{"formula": "GeSi5N8", "sg": "I-4", "case": "+1% biaxial strain in the (110) plane", "xc": "GFN1-xTB (tight binding)", "volume per atom [Å^3/atom]": 10.8}
{"formula": "Y3AlO6", "sg": "R3", "xc": "SevenNet-0 (machine-learned potential)", "volume per atom [Å^3/atom]": 13.1}